Simulation summary

We ran DFT (LDA) on Pb substituting for Ga in Hf4FeGa (P4/mcc) (1 in 4) (remark: doubtful: it includes the strain energy of another functional's geometry) and found that its substitutional energy is 1.22 eV.
When the (100) surface of Zr6C2N (P42/mnm) (10.8 Å film) is calculated with DFT (r2SCAN), the mean density of states in a window of roughly ±0.2 eV centred on EF is 0.623 states/eV per atom.
We ran DFT (PBEsol) on Pd1 S2 V1 (No. 187) and found that its mean density of states in a window of roughly ±0.2 eV centred on EF is 0.539 states/eV per atom, its average band velocity magnitude at EF is 3.184 10⁵ m/s, its VRH shear modulus G is 60.87 GPa, its E_VRH is 158.1 GPa, its elastic constant C11 is 185.9 GPa and its elastic constant C12 is 59.03 GPa.
When MgHg3S4 (P-43m) is calculated with PET-OMAD-S (machine-learned potential), the average volume per atom is 24.5 Å³ per atom.
When a 2D sheet of Hf3 Se8 Sn1 (No. 10) (1 ML) is calculated with HSE06+D3, the VBM depth below vacuum is 6.31 eV.
We ran hybrid DFT (HSE06) on MgCdSSe (Pmn21) and found that its a is 4.178 angstrom, its lattice constant b is 7.284 angstrom, its c lattice constant is 6.760 angstrom, its density ρ is 3.999 g/cc, its nearest-neighbor distance averaged over all atoms is 2.521 angstrom and its shortest interatomic distance is 2.477 angstrom.
When Ir8Cu2Al5Ga (Amm2) is calculated with DFT (r2SCAN), the mean bond length at the Al site for 8-fold coordination is 2.585 angstrom.
When a (100)-oriented Mo10 Ta1 surface (No. 12) (film thickness 11.2 Å) is calculated with hybrid DFT (HSE06), the E_vac − EF is 3.64 eV.
When Al1 Co1 Nb1 (No. 62) is calculated with PET-OMat-S (machine-learned potential), the enthalpy of formation is -0.35 eV atom⁻¹.
We ran DFT (r2SCAN) on the (100) surface of LaAg2SnGe (I4mm) (6.6 Å film) and found that its surface energy per unit area is 1.12 J m-2.
We ran hybrid DFT (HSE06) on the (110) surface of Ru2PtGa3 (P4/mmm) (8.6 Å film) and found that its mean density of states in a window of roughly ±0.2 eV centred on EF is 0.404 states/eV per atom.
We ran SevenNet-l3i5 (machine-learned potential) on Ag2 Ga4 Sc3 (No. 12) and found that its enthalpy of formation is -0.50 eV atom⁻¹.